Calculated properties

| Compound | Space group | Case | Theory | DOS near E_F (about ±0.4 eV) [states/eV per atom] |
|---|---|---|---|---|
| tetragonal Ir5Sn7 | I4mm, tetragonal | substitutional ruthenium on the iridium site (RuIr) (9-fold site), substitution level 1/15 | LDA | 0.422 |